{"compound": "RuSi", "space_group": "Pm-3m", "system": "C trapped at a vacancy of Si", "method": "RPBE on rescaled r²SCAN geometries", "remark": "not checked against measurements", "log₁₀ cv for 50% C trapping at 100 °C (cv in vacancies per host atom)": -12.5, "log₁₀ cv for 50% C trapping at 400 °C (cv in vacancies per host atom)": -7.2, "log₁₀ cv for 50% C trapping at 800 °C (cv in vacancies per host atom)": -4.8}
{"compound": "TiSi2", "space_group": "Fddd", "system": "C trapped at a vacancy of Ti", "method": "DFT-r2SCAN", "remark": "not checked against measurements", "log₁₀ cv for 50% C trapping at 100 °C (cv in vacancies per host atom)": -9.0, "log₁₀ cv for 50% C trapping at 400 °C (cv in vacancies per host atom)": -5.3, "log₁₀ cv for 50% C trapping at 800 °C (cv in vacancies per host atom)": -3.6}
{"compound": "Nb", "space_group": "Im-3m", "system": "C trapped at a vacancy", "method": "PBEsol on rescaled r²SCAN geometries", "remark": "not checked against measurements", "log₁₀ cv for 50% C trapping at 100 °C (cv in vacancies per host atom)": -6.4, "log₁₀ cv for 50% C trapping at 400 °C (cv in vacancies per host atom)": -4.0, "log₁₀ cv for 50% C trapping at 800 °C (cv in vacancies per host atom)": -2.8}
{"compound": "iridium monosilicide", "space_group": "Pnma", "system": "V_Si–C complex", "method": "DFT-r2SCAN", "remark": "not checked against measurements", "log₁₀ cv for 50% C trapping at 100 °C (cv in vacancies per host atom)": -26.0, "log₁₀ cv for 50% C trapping at 400 °C (cv in vacancies per host atom)": -14.8, "log₁₀ cv for 50% C trapping at 800 °C (cv in vacancies per host atom)": -9.5}